* cubic RhCdBi (F-43m, #216), gap: HSE06, wavelength: 230, period: 93, width: 28, height: 139: r2SCAN+rVV10, with independent particles index of refraction of the film at 230 nm 2.17, film k at 230 nm 2.04